{"compound": "initially bare monoclinic HfO2(-111), then modified (O replaced by S: 5.3 per nm²)", "system": "recoil ejection of HfS from the surface, kick along the outward normal to the group HfS as a whole with ligands that it shared with its neighbours, which has 3 Hf-O, 2 Hf-S and 1 S-Hf bonds to the surface and whose Hf lies 1.44 Å below the highest atom, 1.31 nm² cell at 0 K", "method": "r2SCAN molecular dynamics", "remark": "not checked against measurements", "estimated residual outward kinetic energy of HfS2 after escape, for a recoil energy of 20.07 eV [eV]": 1.02, "estimated residual outward kinetic energy of HfS2 after escape, for a recoil energy of 21.22 eV [eV]": 2.3}
{"compound": "slab model of the orthorhombic Pca21 ZrO2 (101) surface (free-standing, 8 cation layers)", "system": "polar c axis, coverage of 1 H2O per 37 Å² on each face", "method": "one-shot HSE06 on r2SCAN+rVV10 orbitals and geometries", "remark": "not checked against measurements; the bare film is only metastable; it may have no barrier to the lower form; sensitive to the arrangement of H; only metastable", "change in ionization potential relative to the bare film (from the bulk VBM, averaged over both surfaces) [eV]": 0.20}
{"compound": "β-trisilicon tetranitride", "space_group": "P63/m, hexagonal", "system": "complex of a Ti substitutional on Si and a N vacancy, at the N site with 3 Si neighbors (average distance 1.73 Å), spin moment 1 μB in the 0 charge state and 0 μB in the -1 charge state", "method": "r2SCAN", "remark": "such values missed their lab check", "emission FWHM at 0 K for electron capture in charge state 0 [eV]": 0.55, "emission FWHM at 0 K for hole capture in charge state -1 [eV]": 0.54}
{"compound": "atomic H adsorbed on Al-terminated Al3Ta(110) precovered with 2.9 I per nm²", "system": "1.4 nm² cell", "method": "RPBE//rev-vdW-DF2", "remark": "the same calculation in rev-vdW-DF2 missed its lab check on clean surfaces", "formation energy with H2(g) as the reference state [eV]": -0.21, "weakening of adsorption relative to the clean surface (positive if weaker) [eV]": -0.36}
{"compound": "Cl on O's site in amorphous In-Ga oxide (In:Ga = 1:5)", "system": "mean over sites", "method": "r2SCAN + transition-state theory", "remark": "a learned potential made the glass; not checked against measurements; a lower hop is often missed; one hop doesn't show how mobile it is", "log10 of the lowest-barrier Cl jump rate, s⁻¹, charge state +1, T = 100 °C": -14.4, "log10 of the lowest-barrier Cl jump rate, s⁻¹, charge state +1, T = 250 °C": -6.5, "log10 of the lowest-barrier Cl jump rate, s⁻¹, charge state +1, T = 400 °C": -2.1}
{"compound": "bare MgO(100)", "system": "ordered monolayer of the sulfonic acid C18H38O3S (R-SO3H → RSO3* + H*, R = octadecyl, H* on a surface anion), 3.79 molecules per nm², 1 per cell", "method": "r2SCAN+rVV10 on rev-vdW-DF2 geometries", "remark": "this kind of calculation missed its lab check; such changes were mostly too negative", "work function change upon coating (vacuum level shift, no band bending) [eV]": 0.96}
{"compound": "first TS of the aqueous Si(GeH3)(OH)2-GeH3 + HF reaction (Si-Ge bond breaking, cluster model of SiGe)", "system": "1 further explicit water, etchant at 1 mol/L, associative path; at this point: Si-F forms and 2 H transfers", "method": "ωB97M-V/SMD//B3LYP-D4", "WBI of the Si–Ge bond to the leaving group": 0.91, "IAO charge on the central Si atom [e]": 1.19, "partial charge on the leaving germanium from intrinsic atomic orbital analysis [e]": 0.16, "Wiberg bond order (WBO) of the forming silicon–fluorine bond": 0.31}
{"compound": "Si (elemental silicon)", "system": "complex of an Au substitutional and Mn at an interstitial site, q = +1, S = 3/2, approximately C_3v symmetry", "method": "PBEsol on HSE06 geometries", "remark": "may be spin-contaminated; sensitive to the k-mesh", "sum of Au atomic spin populations [electrons]": -0.11, "sum of Mn atomic spin populations [electrons]": 2.94, "sum of Si atomic spin populations [electrons]": 0.17}